K2BaTa2O7 (I4/mmm) was studied in DFT (PBEsol) (remark: without LO-TO splitting), where its maximum zone-center phonon frequency (no LO-TO splitting) equals 801 cm-1.

Within HSE06 hybrid DFT, monoclinic Al2Ga4AsSb5 (C2, monoclinic) (biaxially strained by -0.5% in the (001) plane) is found to have a lattice parameter a of 13.50 Å, a b of 6.036 Å, a lattice parameter c of 8.602 Å, a calculated density of 5.071 g/cm³, a nearest-neighbor distance averaged over all atoms of 2.573 Å and a minimum distance from Sb to its nearest neighbors of 2.623 Å.